Calculated properties

When P42/nmc tetragonal HfO₂, Dy on 12.5% of cation sites, compensating O vacancies on 3.12% of O sites (0 GPa, Hf₂₈Dy₄O₆₂ quasirandom supercell, single configuration) is calculated with r²SCAN+rVV10 (remark: the tetragonal cell is distorted, and is tetragonal only on average; the cell is held, and may deform if free), the mean Born effective charge of Dy is 3.99 e, the mean Born effective charge of Hf is 5.20 e and the mean Born effective charge of O is -2.61 e.